Simulation summary

## CoAl$_4$ (space group Cmmm, no. 65), neutral Co monovacancy
r²SCAN results
change in net spin moment caused by a single vacancy: 0.00 Bohr magnetons

## Pr$_2$CrN$_3$ (space group Immm, no. 71), neutral N monovacancy
r2SCAN+rVV10 results
remark: 4f moments left out
change in net spin moment caused by a single vacancy: 3.96 Bohr magnetons

## AgGaSeS (space group Cc, no. 9), neutral Ag monovacancy
r2SCAN+rVV10 results
change in net spin moment caused by a single vacancy: 0.00 Bohr magnetons

## perovskite MnVO$_3$, neutral vanadium monovacancy
r2SCAN+U results
change in net spin moment caused by a single vacancy: 1 Bohr magnetons